Pd(001) on La2O3(0001) (A-type sesquioxide structure) was studied in r2SCAN+rVV10, where its equilibrium interface separation d_eq equals 1.92 angstrom.

Within r²SCAN, the hafnium telluride Hf5Te4 (space group I4/m) is found to have a volume of 24 Å³ per atom.